Q: What does r2SCAN+D3(BJ) give for W3MoSe2Te6 (Pm) (-3% biaxial strain in the (001) plane)?
A: The electronic density of states near the Fermi level (within about 0.4 eV) is 0.232 states/eV per atom, the total energy per atom referenced to zero strain is 27.59 meV per atom and the avg. in-plane stress (+ = tension) is -6.295 GPa.